[r2SCAN] Sr2PCl (space group I41/amd): computed band gap E_g = 1.49 eV
[HSE06] thenardite-type Cd2SiO4: computed direct band gap = 3.36 eV
[r2SCAN] BaMn3O6 (space group C2/m): magnetic moment = 0.39 μB per atom
[r2SCAN+rVV10] K3LiTi4O10 (space group Cm): average volume per atom = 13.3 Å3/atom
[r2SCAN] columbite-type SnO2: calculated density = 7.03 g/cm³, energy above the lowest-energy combination of other phases = 17 meV atom⁻¹, cohesive energy (E_coh) = 4.83 eV per atom [measured: SnO2 (P42/mnm): density 6.99 g/cm³; SnO2 (tetragonal, P42/mnm): cohesive energy 4.77 eV per atom (atomization enthalpy at 298 K, thermochemical cycle)]
[PBE] NiMn2O6 (space group P-31m): calculated density = 3.79 g/cm³, energy above the lowest-energy combination of other phases = 31 meV atom⁻¹, cohesive energy (E_coh) = 4.80 eV per atom
[a study of an altermagnet's splitting in HSE06 (with r2SCAN+rVV10's k-mesh correction)] TlCuCl2F (space group Cmme) (remark: from a coarse k-mesh): mean AM spin splitting at the HSE06 level = 0.033 eV
[an optimally tuned hybrid (PBE-based)] TlNbWO6 (space group Ima2): SR exact-exchange weight from optimal tuning = 19.7 %, Wannier function spread (tuning orbital) = 1.30 Å²